Computed values

Rh5Ir3 [P4/mmm]
functional: DFT (r2SCAN)
C11: 595 GPa
C12: 141 GPa
C13: 218 GPa
C33: 505 GPa
C44: 222 GPa
C66: 151 GPa

tetragonal MnAu5Bi [P4/mmm]
functional: DFT (r2SCAN)
C11: 125 GPa
C12: 97.4 GPa
C13: 94.3 GPa
C33: 139 GPa
C44: 25.5 GPa
C66: 35.0 GPa

monoclinic GdY3O6 [C2]
functional: DFT (r2SCAN)
C11: 236 GPa
C12: 111 GPa
C13: 92.6 GPa
C22: 218 GPa
C23: 111 GPa
C33: 236 GPa

YNiRh2B [P4/mmm]
functional: DFT (r2SCAN)
C11: 346 GPa
C12: 121 GPa
C13: 106 GPa
C33: 316 GPa
C44: 62.4 GPa
C66: 76.8 GPa

tetragonal CrRhSnO6 [P4_2nm]
functional: r2SCAN+U
C11: 272 GPa
C12: 203 GPa
C13: 159 GPa
C33: 458 GPa
C44: 112 GPa
C66: 211 GPa

orthorhombic La2BiAs3 [Imm2]
functional: r2SCAN+rVV10
C11: 124 GPa
C12: 20.4 GPa
C13: 55.6 GPa
C22: 160 GPa
C23: 18.6 GPa
C33: 109 GPa

monoclinic Sr6ZnRu2O12 [C2/m]
functional: DFT (r2SCAN)
C44: 64.9 GPa
C55: 64.9 GPa
C66: 71.9 GPa
C15: -0.3 GPa
C25: -0.7 GPa
C35: 0.4 GPa

orthorhombic CaHo2S4 [Pnma]
functional: DFT (r2SCAN)
C44: 20.2 GPa
C55: 36.5 GPa
C66: 44.1 GPa

MgCoF5 [C2/c]
functional: r2SCAN+U
C44: -20.6 GPa
C55: 64.8 GPa
C66: 8.4 GPa
C15: 55.1 GPa
C25: -25.0 GPa
C35: -11.2 GPa

orthorhombic BiCuO3 [Pnma]
functional: DFT (r2SCAN)
C44: 57.2 GPa
C55: 33.4 GPa
C66: 65.9 GPa

monoclinic NaFeF4 [P2_1/c]
functional: r2SCAN+U
remark: elastically unstable
C11: 57.2 GPa
C12: 27.7 GPa
C13: 22.4 GPa
C22: 89.3 GPa
C23: 20.6 GPa
C33: 120 GPa

tetragonal Ti2CuAu [P4mm]
functional: DFT (r2SCAN)
C11: 205 GPa
C12: 125 GPa
C13: 122 GPa
C33: 226 GPa
C44: 89.6 GPa
C66: 108 GPa

tetragonal ScZr3Sn2 [P-4m2]
functional: DFT (r2SCAN)
C11: 126 GPa
C12: 91.1 GPa
C13: 62.9 GPa
C33: 208 GPa
C44: 41.8 GPa
C66: 83.1 GPa

weberite-type Nd3NbO7 [Pnma]
functional: DFT (r2SCAN)
C11: 248 GPa
C12: 122 GPa
C13: 63.3 GPa
C22: 265 GPa
C23: 93.6 GPa
C33: 149 GPa

LiScSiO4 [Pnma]
functional: DFT (r2SCAN)
C11: 208 GPa
C12: 67.7 GPa
C13: 60.0 GPa
C22: 221 GPa
C23: 56.1 GPa
C33: 223 GPa

orthorhombic Y5Rh6In [Immm]
functional: DFT (r2SCAN)
C11: 180 GPa
C12: 95.1 GPa
C13: 92.8 GPa
C22: 175 GPa
C23: 97.7 GPa
C33: 179 GPa